When Zr₃GeO₈ (space group I-42m) is calculated with a photodiode's simulation (drift-diffusion, with HSE06's gap and AMSET on r2SCAN's bands), the bandwidth (BW) as a photodiode is 3.40 GHz, the bandwidth-efficiency product is 3.40 GHz, the saturation photocurrent density is 1060.2 A/cm² and the QE (λ = 193 nm) is 100 %. We ran Boltzmann equation in r2SCAN+U on La2NiZrO6 (space group P21/c) and found that its κC/(κP + κC) at T = 300 K (r2SCAN+U phonon BTE) is 12.00 % and its average frequency-normalised phonon broadening at 300 K at the r2SCAN+U level is 2.9 %. We ran HSE06 on Sr₃Al₂O₆ (tristrontium aluminate) (space group R-3) and found that its ε_inf is 2.91, its lowest zone-centre optical mode frequency is -82 1/cm and its wavenumber of the highest vibrational mode at the Brillouin zone center with TO–LO splitting is 937 1/cm. When CaPt₄Si₂ (space group P4₂/mnm) is calculated with PBEsol, the ρph(300 K) along the most conductive axis is 15.32 uOhm cm, the ratio of the resistivity along the least conductive direction to that along the most conductive is 2.97, the ρph(77 K) from Ziman's resistivity formula is 4.91 uOhm cm, the relative temperature coefficient of the electron-phonon resistivity, d(ln ρ)/dT, at 300 K is 0.362 % per K, the electron momentum relaxation time at 300 K (Drude model) is 11.2 fs and the Drude plasma frequency ωp from PBEsol is 3.99 eV. When SnGe₂O₆ (space group C2/c) is calculated with r2SCAN+rVV10, the electron density-of-states effective mass is 0.34 m₀, the hole density-of-states effective mass is 3.62 m₀, the minimum CB to CB+1 separation ΔE_min around the CBM is 3.10 eV, the lightest principal electron mass is 0.32 m₀, the maximum directional electron effective mass is 0.37 m₀ and the abs(Ec↑ − Ec↓) is 0.00 eV. When the Nb₃Mo₃AlSn (11-23) surface (space group R3) is calculated with r2SCAN+rVV10, the surface energy σ is 2.78 J m⁻². We ran r2SCAN on CsNb₄O₆ (space group P4/mmm) and found that its modulus of rigidity is 115 GPa and its Young modulus is 288 GPa. We ran r2SCAN+rVV10 on Ti4MnBi2 (space group I4/mcm) and found that its second-largest principal plasma energy ħω_p as a fraction of the largest is 0.43, its solar absorptivity of a planar surface is 47 %, its visible light transmittance of a film 10 nm thick is 20 %, its plasmonic FOM (−Re ε/Im ε) at 633 nm is 0.00, its R(633 nm) is 53 % and its reflectance difference between polarizations at 633 nm is 2 points.